HSE06 (partly with r²SCAN force constants) + T-matrix and Boltzmann transport run on 4H-carborundum, Au on the C site, polytype 4H, site C_h, q = +3, carrier scattering excluded, direction-averaged (remark: the same calculation in r2SCAN missed its lab check on dopants that give free carriers; the defect's scattering is probably a little low; rough, as it's largely extrapolated to long waves; from a small supercell, whose images affect the defect strongly) finished: lattice thermal conductivity at 300 K (1e21 defects/cm³) = 29.5 W/(m K)